Simulation summary

| compound | symmetry | system | experimental value | theory | calculated smallest direct gap [eV] |
|---|---|---|---|---|---|
| hexagonal diamond Si | - | +4.5% biaxial strain in the (0001) plane | unstrained Si (Fd-3m): smallest direct gap 3.48 eV | GW (G₀W₀@LDA) | 0.709 |
| Si2GeO6 | C2 | +3% biaxial strain in the (001) plane | - | DFT (PBE) | 4.676 |
| magnesium zinc selenide Mg3Zn5Se8 | Pm | - | - | r2SCAN meta-GGA | 2.324 |
| indium gallium aluminum arsenide InGa3Al3As7 | Cm | - | - | DFT (PBE) | 0.882 |